According to HSE06+SOC, valence-band holes in WCa3O6 (C2/m, #12) (remark: The holes are so heavy that they may hop rather than move in bands, which the calculation assumes) has a Seebeck coefficient at 300 K (doping 1e+18 per cm³) of 806 μV/K, a Seebeck coefficient at 300 K (doping 1e+19 per cm³) of 608 μV/K, a Seebeck coefficient at 300 K (doping 1e+20 per cm³) of 410 μV/K and a Seebeck coefficient at 300 K (doping 1e+21 per cm³) of 212 μV/K.
According to HSE06+SOC, valence-band holes in CuLaTeS (P21/c, #14) has a Seebeck coefficient at 300 K (doping 1e+18 per cm³) of 374 μV/K, a Seebeck coefficient at 300 K (doping 1e+19 per cm³) of 192 μV/K, a Seebeck coefficient at 300 K (doping 1e+20 per cm³) of 86 μV/K and a Seebeck coefficient at 300 K (doping 1e+21 per cm³) of 30 μV/K.
At the r2SCAN+SOC level, electrons in RbLaW2O8 (C2/m) (remark: The electrons are so heavy that they may hop rather than move in bands, which the calculation assumes) shows a Seebeck coefficient at 300 K (doping 1e+18 per cm³) of -730 μV/K, a Seebeck coefficient at 300 K (doping 1e+19 per cm³) of -531 μV/K, a Seebeck coefficient at 300 K (doping 1e+20 per cm³) of -332 μV/K and a Seebeck coefficient at 300 K (doping 1e+21 per cm³) of -125 μV/K.
According to r2SCAN+SOC, holes in In2Te2Se (I41md) has a Seebeck coefficient at 300 K (doping 1e+18 per cm³) of 426 μV/K, a Seebeck coefficient at 300 K (doping 1e+19 per cm³) of 242 μV/K, a Seebeck coefficient at 300 K (doping 1e+20 per cm³) of 121 μV/K and a Seebeck coefficient at 300 K (doping 1e+21 per cm³) of 59 μV/K.
At the r2SCAN+SOC level, electrons in Ca3UO6 (R-3) (remark: The electrons are so heavy that they may hop rather than move in bands, which the calculation assumes) shows a Seebeck coefficient at 300 K (doping 1e+18 per cm³) of -805 μV/K, a Seebeck coefficient at 300 K (doping 1e+19 per cm³) of -607 μV/K, a Seebeck coefficient at 300 K (doping 1e+20 per cm³) of -408 μV/K and a Seebeck coefficient at 300 K (doping 1e+21 per cm³) of -204 μV/K.
According to r2SCAN+SOC, valence-band holes in SnLa3O6 (Cmc21, #36) (remark: The undoped crystal's own electrons and holes change the coefficient by 10 μV/K or more up to 10²⁰ per cm³ at 300 K, up to 10²⁰ at 600 K and up to 10²¹ at 900 K, and the second set's often at heavier doping and lower temperature too. Those values, of which some even have their sign reversed, hang on the gap, and on giving electrons and holes the same relaxation time. r2SCAN can close a real gap. HSE06 gives these bands no gap) has a Seebeck coefficient at 300 K (doping 1e+18 per cm³) of 0 μV/K, a Seebeck coefficient at 300 K (doping 1e+19 per cm³) of 2 μV/K, a Seebeck coefficient at 300 K (doping 1e+20 per cm³) of 14 μV/K and a Seebeck coefficient at 300 K (doping 1e+21 per cm³) of -1 μV/K.
At the HSE06+SOC level, electrons in the conduction band of NbLaO4 (P2/c, #13) shows a Seebeck coefficient at 300 K (doping 1e+18 per cm³) of -621 μV/K, a Seebeck coefficient at 300 K (doping 1e+19 per cm³) of -423 μV/K, a Seebeck coefficient at 300 K (doping 1e+20 per cm³) of -232 μV/K and a Seebeck coefficient at 300 K (doping 1e+21 per cm³) of -77 μV/K.
According to HSE06+SOC, electrons in AgScCr2O8 (I-4m2) has a Seebeck coefficient at 300 K (doping 1e+18 per cm³) of -525 μV/K, a Seebeck coefficient at 300 K (doping 1e+19 per cm³) of -329 μV/K, a Seebeck coefficient at 300 K (doping 1e+20 per cm³) of -148 μV/K and a Seebeck coefficient at 300 K (doping 1e+21 per cm³) of -38 μV/K.
At the HSE06+SOC level, electrons in GaSe2 (P1) shows a Seebeck coefficient at 300 K (doping 1e+18 per cm³) of -415 μV/K, a Seebeck coefficient at 300 K (doping 1e+19 per cm³) of -244 μV/K, a Seebeck coefficient at 300 K (doping 1e+20 per cm³) of -121 μV/K and a Seebeck coefficient at 300 K (doping 1e+21 per cm³) of -44 μV/K.
According to HSE06+SOC, electrons in the conduction band of In3SiF7 (Cm, #8) has a Seebeck coefficient at 300 K (doping 1e+18 per cm³) of -526 μV/K, a Seebeck coefficient at 300 K (doping 1e+19 per cm³) of -329 μV/K, a Seebeck coefficient at 300 K (doping 1e+20 per cm³) of -144 μV/K and a Seebeck coefficient at 300 K (doping 1e+21 per cm³) of -35 μV/K.
At the HSE06+SOC level, valence-band holes in olivine-type Mg2SiS4 shows a Seebeck coefficient at 300 K (doping 1e+18 per cm³) of 496 μV/K, a Seebeck coefficient at 300 K (doping 1e+19 per cm³) of 300 μV/K, a Seebeck coefficient at 300 K (doping 1e+20 per cm³) of 127 μV/K and a Seebeck coefficient at 300 K (doping 1e+21 per cm³) of 53 μV/K.
According to r2SCAN+SOC, electrons in Zn2NBr (Pna21) has a Seebeck coefficient at 300 K (doping 1e+18 per cm³) of -310 μV/K, a Seebeck coefficient at 300 K (doping 1e+19 per cm³) of -133 μV/K and a Seebeck coefficient at 300 K (doping 1e+20 per cm³) of -35 μV/K.
At the HSE06+SOC level, electrons in the conduction band of ordered In0.5Ga0.5O (R-3m, #166) shows a Seebeck coefficient at 300 K (doping 1e+18 per cm³) of 138 μV/K, a Seebeck coefficient at 300 K (doping 1e+19 per cm³) of 0 μV/K, a Seebeck coefficient at 300 K (doping 1e+20 per cm³) of -106 μV/K and a Seebeck coefficient at 300 K (doping 1e+21 per cm³) of -37 μV/K.
According to HSE06+SOC, electrons in the conduction band of Cu2BaS2 (Pnma, #62) has a Seebeck coefficient at 300 K (doping 1e+18 per cm³) of -535 μV/K, a Seebeck coefficient at 300 K (doping 1e+19 per cm³) of -338 μV/K, a Seebeck coefficient at 300 K (doping 1e+20 per cm³) of -148 μV/K and a Seebeck coefficient at 300 K (doping 1e+21 per cm³) of -33 μV/K.
At the r2SCAN+SOC level, electrons in 15R-ZnS (R3m) shows a Seebeck coefficient at 300 K (doping 1e+20 per cm³) of -31 μV/K.
At the r2SCAN+SOC level, valence-band holes in CsCl-type BeTi (remark: The undoped crystal's own electrons and holes change the coefficient by 10 μV/K or more up to 10²¹ per cm³ at 300 K, up to 10²¹ at 600 K and up to 10²¹ at 900 K, and the second set's often at heavier doping and lower temperature too. Those values hang on the overlap, and on giving electrons and holes the same relaxation time. HSE06 gives these bands no gap) shows a Seebeck coefficient at 300 K (doping 1e+18 per cm³) of 24 μV/K, a Seebeck coefficient at 300 K (doping 1e+19 per cm³) of 24 μV/K, a Seebeck coefficient at 300 K (doping 1e+20 per cm³) of 24 μV/K and a Seebeck coefficient at 300 K (doping 1e+21 per cm³) of 21 μV/K.
At the HSE06+SOC level, electrons in the conduction band of Cu2YLaO4 (P-3m1, #164) shows a Seebeck coefficient at 300 K (doping 1e+18 per cm³) of -586 μV/K, a Seebeck coefficient at 300 K (doping 1e+19 per cm³) of -389 μV/K, a Seebeck coefficient at 300 K (doping 1e+20 per cm³) of -200 μV/K and a Seebeck coefficient at 300 K (doping 1e+21 per cm³) of -63 μV/K.
At the r2SCAN+SOC level, electrons in the conduction band of GeTeSe (Immm, #71) (remark: The undoped crystal's own electrons and holes change the coefficient by 10 μV/K or more up to 10²¹ per cm³ at 300 K, up to 10²¹ at 600 K and up to 10²¹ at 900 K, and the second set's often at heavier doping and lower temperature too. Those values, of which some even have their sign reversed, hang on the overlap, and on giving electrons and holes the same relaxation time. r2SCAN can close a real gap) shows a Seebeck coefficient at 300 K (doping 1e+18 per cm³) of 6 μV/K, a Seebeck coefficient at 300 K (doping 1e+19 per cm³) of 5 μV/K, a Seebeck coefficient at 300 K (doping 1e+20 per cm³) of 3 μV/K and a Seebeck coefficient at 300 K (doping 1e+21 per cm³) of -13 μV/K.
According to r2SCAN+SOC, electrons in Cu6TaVS8 (P-4m2) (remark: The undoped crystal's own electrons and holes change the coefficient by 10 μV/K or more up to 10¹⁸ per cm³ at 900 K, and the second set's often at heavier doping and lower temperature too. Those values hang on the gap, and on giving electrons and holes the same relaxation time. r2SCAN usually makes a gap too narrow. HSE06 gives these bands a gap of 2.14 eV) has a Seebeck coefficient at 300 K (doping 1e+18 per cm³) of -584 μV/K, a Seebeck coefficient at 300 K (doping 1e+19 per cm³) of -388 μV/K, a Seebeck coefficient at 300 K (doping 1e+20 per cm³) of -207 μV/K and a Seebeck coefficient at 300 K (doping 1e+21 per cm³) of -101 μV/K.
According to r2SCAN+SOC, electrons in the conduction band of Tl2Ba (P63/mmc, #194) (remark: The undoped crystal's own electrons and holes change the coefficient by 10 μV/K or more up to 10²⁰ per cm³ at 300 K, up to 10²¹ at 600 K and up to 10²¹ at 900 K, and the second set's often at heavier doping and lower temperature too. Those values hang on the overlap, and on giving electrons and holes the same relaxation time. r2SCAN can close a real gap. HSE06 gives these bands no gap) has a Seebeck coefficient at 300 K (doping 1e+18 per cm³) of -7 μV/K, a Seebeck coefficient at 300 K (doping 1e+19 per cm³) of -9 μV/K, a Seebeck coefficient at 300 K (doping 1e+20 per cm³) of -27 μV/K and a Seebeck coefficient at 300 K (doping 1e+21 per cm³) of -50 μV/K.
According to HSE, electrons in the conduction band of melilite-type Be2Ho2SiO7 has a Seebeck coefficient at 300 K (doping 1e+18 per cm³) of -416 μV/K, a Seebeck coefficient at 300 K (doping 1e+19 per cm³) of -224 μV/K and a Seebeck coefficient at 300 K (doping 1e+20 per cm³) of -75 μV/K.
At the r2SCAN+SOC level, valence-band holes in Au7P10I (P-31m, #162) (remark: The undoped crystal's own electrons and holes change the coefficient by 10 μV/K or more up to 10¹⁸ per cm³ at 600 K and up to 10¹⁹ at 900 K, and the second set's often at heavier doping and lower temperature too. Those values, of which some even have their sign reversed, hang on the gap, and on giving electrons and holes the same relaxation time. r2SCAN usually makes a gap too narrow. HSE06 gives these bands a gap of 0.83 eV) shows a Seebeck coefficient at 300 K (doping 1e+18 per cm³) of 615 μV/K, a Seebeck coefficient at 300 K (doping 1e+19 per cm³) of 417 μV/K, a Seebeck coefficient at 300 K (doping 1e+20 per cm³) of 223 μV/K and a Seebeck coefficient at 300 K (doping 1e+21 per cm³) of 50 μV/K.
At the HSE level, electrons in the conduction band of NiHoSb (F-43m, #216) shows a Seebeck coefficient at 300 K (doping 1e+18 per cm³) of -580 μV/K, a Seebeck coefficient at 300 K (doping 1e+19 per cm³) of -382 μV/K, a Seebeck coefficient at 300 K (doping 1e+20 per cm³) of -190 μV/K and a Seebeck coefficient at 300 K (doping 1e+21 per cm³) of -48 μV/K.
According to HSE06+SOC, holes in Pb3ZrTi2O9 (Cm) has a Seebeck coefficient at 300 K (doping 1e+18 per cm³) of 494 μV/K, a Seebeck coefficient at 300 K (doping 1e+19 per cm³) of 297 μV/K, a Seebeck coefficient at 300 K (doping 1e+20 per cm³) of 120 μV/K and a Seebeck coefficient at 300 K (doping 1e+21 per cm³) of 26 μV/K.